DFT results

[r²SCAN+rVV10] near-interface hydrogen interstitial in a-HfO2/ML-WS2, depth of 5.6 Å in amorphous HfO2 from interface 2, 1 O neighbor(s) in charge state +1, 3 Hf neighbor(s) in charge state -1 (remark: one site in one model; a metastable level in HSE06; the H stays a proton, with its electrons on the stack's own atoms; the same calculation in HSE06 missed its lab check): 0/-1 transition energy above the valence-band top of single-layer WS2 = 0.28 eV